Calculated properties

| crystal | symmetry | system | functional | remark | result |
|---|---|---|---|---|---|
| HfO2 | Pca21 | Ta on Hf's site, in its lowest form at each charge | HSE06 hybrid DFT | the supercell may bias an open shell's anisotropy; not checked against measurements | min eig(Pij), elastic dipole tensor, q = -1, EF − E_VBM = 0 (positive for expansion) -1.1 eV; intermediate principal component of the defect elastic dipole in charge state -1, Fermi energy at the valence-band maximum, positive for a defect that expands the host 2.8 eV; largest principal value of the elastic dipole tensor in charge state -1 with the Fermi level at the VBM (positive for lattice expansion) 4.6 eV |
| 3C-SiC | - | point defect Mo_Si, in its lowest form at each charge | r2SCAN meta-GGA | not checked against measurements | min eig(Pij), elastic dipole tensor, q = +1, EF − E_VBM = 0 (positive for expansion) 7.8 eV; intermediate principal component of the defect elastic dipole in charge state +1, Fermi energy at the valence-band maximum, positive for a defect that expands the host 7.8 eV; largest principal value of the elastic dipole tensor in charge state +1 with the Fermi level at the VBM (positive for lattice expansion) 10.7 eV |
| alpha-Al2O3 | - | nearest-neighbor Cu_i–N_O pair, in its lowest form at each charge | HSE06 hybrid DFT | the supercell may bias an open shell's anisotropy; not checked against measurements | min eig(Pij), elastic dipole tensor, q = +2, EF − E_VBM = 0 (positive for expansion) 9.3 eV; intermediate principal component of the defect elastic dipole in charge state +2, Fermi energy at the valence-band maximum, positive for a defect that expands the host 10.2 eV; largest principal value of the elastic dipole tensor in charge state +2 with the Fermi level at the VBM (positive for lattice expansion) 41.5 eV |